Simulation summary

Task: estimate the r2SCAN+U result for triclinic CrMnO3 (P-1).
Answer: highest phonon frequency 704 cm-1, highest longitudinal phonon frequency at gamma 694 cm-1, mean phonon frequency 396 cm-1, Debye temperature of the mean phonon frequency 759 K, widest phonon gap 10 cm-1 and zero point energy 73.6 meV/atom

Task: estimate the r²SCAN result for monoclinic F4SbTl (P21/c).
Answer: highest phonon frequency 556 cm-1, highest longitudinal phonon frequency at gamma 556 cm-1, mean phonon frequency 194 cm-1, Debye temperature of the mean phonon frequency 372 K, widest phonon gap 19 cm-1 and zero point energy 36.1 meV/atom